[rMS-RPBEl] Pd4AuIn3 (space group P4/mmm), neutral Au_In defect (site 2 of 3), 32-atom cell: density of states within about 0.4 eV of the Fermi level = 0.364 states/eV per atom
[hybrid DFT (HSE06)] ordered Ta0.75Nb0.25P2 (space group P1): calculated band gap = 0.00 eV
[MN12-L] WAl5 (space group P6_322), Co_W defect, 12.5% Co: density of states within about 0.4 eV of the Fermi level = 0.209 states/eV per atom
[SevenNet-0 (machine-learned potential)] NbW4Mo (space group Cmm2), (100)-oriented surface, 9.5 Å film: surface energy = 3.81 J/m2
[vdW-DF-cx] ordered Cd0.2Zn0.8Te (space group Cm), (010)-oriented surface, 6.5 Å film: electron affinity = 3.39 eV
[r2SCAN+rVV10] Ti4C2GeSn (space group P-6m2), (11-20) surface, 4.7 Å film: density of states within about 0.2 eV of the Fermi level = 0.511 states/eV per atom
[WC] Zr2TaGe2 (space group P4/mbm), (100)-oriented surface, 6.9 Å film: work function = 3.78 eV
[hybrid DFT (HSE06)] Y3Cu (space group P4/mmm), Au_Cu defect, 12.5% Au: density of states within about 0.4 eV of the Fermi level = 1.031 states/eV per atom